Simulation summary

rev-vdW-DF2 predicts that an ordered monolayer of the silanetriol C10H7F17O3Si (O-H* + R-Si(OH)3 → O-Si(OH)2R* + H2O, R = 1H,1H,2H,2H-perfluorodecyl) on α-quartz SiO2(0001) with 9.7 geminal silanols per nm² (3.25 molecules per nm², 2 per cell) (remark: not checked against measurements; the silanes aren't cross-linked) has a ΔE_rxn per molecule (vs uncoated surface + gas, negative if favourable) of -0.78 eV and an area-normalized reaction energy with respect to the uncoated substrate and the vapor (negative values favorable) of -2.5 eV/nm².
rev-vdW-DF2 gives an ordered monolayer of the sulfonic acid C6H6O3S (R-SO3H → RSO3* + ½ H2, R = phenyl) on bare (110)-oriented tungsten surface (4.72 molecules per nm², 2 per cell) (remark: not checked against measurements) a ΔE_rxn per molecule (vs uncoated surface + gas, negative if favourable) of -2.84 eV, an area-normalized reaction energy with respect to the uncoated substrate and the vapor (negative values favorable) of -13.4 eV/nm² and a bare-substrate work function of 5.07 eV.
BEEF-vdW on rev-vdW-DF2 geometries predicts that an ordered monolayer of the carboxylic acid C13H26O2 (R-COOH → RCOO* + ½ H2, R = dodecyl) on bare (0001)-oriented ruthenium surface (5.29 molecules per nm², 1 per cell) (remark: not checked against measurements) has a ΔE_rxn per molecule (vs uncoated surface + gas, negative if favourable) of -1.86 eV and a bare-substrate work function of 5.23 eV.
optB88-vdW on rev-vdW-DF2 geometries predicts that an ordered monolayer of the thiol C11H22S (R-SH → RS* + H*, R = undec-10-enyl, H* on a surface anion) on pristine α-Al2O3(0001) (2.56 molecules per nm², 1 per cell) (remark: not checked against measurements) has a ΔE_rxn per molecule (vs uncoated surface + gas, negative if favourable) of -2.72 eV.
BEEF-vdW on rev-vdW-DF2 geometries predicts that an ordered monolayer of the thiol C2H6S (R-SH → RS* + ½ H2, R = ethyl) on bare Cu(111) (4.55 molecules per nm², 1 per cell) (remark: not checked against measurements; without the metal adatoms that real thiolates bind) has a ΔE_rxn per molecule (vs uncoated surface + gas, negative if favourable) of -0.82 eV.
BEEF-vdW on rev-vdW-DF2 geometries predicts that an ordered monolayer of the alcohol C4H10O (R-OH → RO* + H*, R = butyl, H* on a surface anion) on bare monoclinic HfO2(-111) (4.58 molecules per nm², 2 per cell) (remark: not checked against measurements; protons moved, so the layer isn't quite the equation's product) has a ΔE_rxn per molecule (vs uncoated surface + gas, negative if favourable) of -1.23 eV.
rev-vdW-DF2 gives an ordered monolayer of the thiol C10H5F17S (R-SH → RS* + ½ H2, R = 1H,1H,2H,2H-perfluorodecyl) on bare (110)-oriented tantalum surface (3.26 molecules per nm², 1 per cell) (remark: not checked against measurements) a ΔE_rxn per molecule (vs uncoated surface + gas, negative if favourable) of -3.57 eV, an area-normalized reaction energy with respect to the uncoated substrate and the vapor (negative values favorable) of -11.6 eV/nm² and a bare-substrate work function of 4.95 eV.
optB88-vdW on rev-vdW-DF2 geometries predicts that an ordered monolayer of the carboxylic acid C13H26O2 (R-COOH → RCOO* + ½ H2, R = dodecyl) on bare Co(0001) (3.81 molecules per nm², 1 per cell) (remark: not checked against measurements) has a ΔE_rxn per molecule (vs uncoated surface + gas, negative if favourable) of -2.45 eV.
rev-vdW-DF2 predicts that an ordered monolayer of the thiol C4H10S (R-SH → RS* + H*, R = butyl, H* on a surface anion) on clean (001) surface of monoclinic WO3 (3.69 molecules per nm², 2 per cell) (remark: not checked against measurements; protons moved, so the layer isn't quite the equation's product) has a ΔE_rxn per molecule (vs uncoated surface + gas, negative if favourable) of -1.20 eV and an area-normalized reaction energy with respect to the uncoated substrate and the vapor (negative values favorable) of -4.4 eV/nm².
optB88-vdW on rev-vdW-DF2 geometries gives an ordered monolayer of the carboxylic acid C13H23F3O2 (R-COOH → RCOO* + ½ H2, R = 12,12,12-trifluorododecyl) on bare Mo(110) (3.58 molecules per nm², 1 per cell) (remark: not checked against measurements; a carboxylate has bent over, and binds through its carbon too) a ΔE_rxn per molecule (vs uncoated surface + gas, negative if favourable) of -3.84 eV.
optB88-vdW on rev-vdW-DF2 geometries predicts that an ordered monolayer of the phosphonic acid C2H7O3P (R-PO(OH)2 → RPO3H* + H*, R = ethyl, H* on a surface anion) on clean (101) facet of anatase-phase TiO2 (3.45 molecules per nm², 2 per cell) (remark: not checked against measurements) has a ΔE_rxn per molecule (vs uncoated surface + gas, negative if favourable) of -2.50 eV.
rev-vdW-DF2 predicts that an ordered monolayer of the phosphonic acid C4H11O3P (R-PO(OH)2 → RPO3H* + H*, R = butyl, H* on a surface anion) on unmodified Cu2O (111) surface (4.84 molecules per nm², 3 per cell) (remark: not checked against measurements; a non-stoichiometric surface may be more stable; not every molecule is bonded to the surface; protons moved, so the layer isn't quite the equation's product; includes a rearrangement of the surface) has a ΔE_rxn per molecule (vs uncoated surface + gas, negative if favourable) of -2.20 eV and an area-normalized reaction energy with respect to the uncoated substrate and the vapor (negative values favorable) of -10.6 eV/nm².